Computed values

| Compound | Symmetry | Method | Remark | Magnetic moment [μB/atom] | expt. |
|---|---|---|---|---|---|
| Fe2Al4Si5O18 | Cccm | r2SCAN+U | the magnetic order is undecided | 0.00 | - |
| InAsSe3 | Cmc21 | HSE06+D3 | - | 0.00 | - |
| BaB2S4 | Cc | DFT-r2SCAN | - | 0.00 | - |
| cobalt titanium germanide (Co2TiGe) | F-43m | DFT-r2SCAN | - | 0.00 | Co2TiGe (phase not stated): saturation moment per atom = 0.485 μB (at 4.2 or 5 K) |
| schafarzikite-type MnSb2O4 | - | r2SCAN+U | - | 0.00 | - |
| manganese titanium selenide (MnTiSe4) | P-3m1 | DFT-r2SCAN | the magnetic order is undecided | 0.50 | - |
| MgHgSe2 | Pmn21 | DFT-r2SCAN | - | 0.00 | - |
| ordered SrSe0.25S0.75 | Pm-3m | DFT-HSE06 | - | 0.00 | - |